Calculated properties

Calculations on the (110) surface of ScAu (Pm-3m) (4.7 Å film) with r2SCAN meta-GGA yield an average DOS within approximately ±0.2 eV of the Fermi level of 0.905 states/eV per atom.
Calculations on IrB$_{3}$ (P-6m2, hexagonal) with HSE06 hybrid DFT yield an average DOS within approximately ±0.2 eV of the Fermi level of 0.292 states/eV per atom and an average Fermi velocity of 7.427 10⁵ m/s.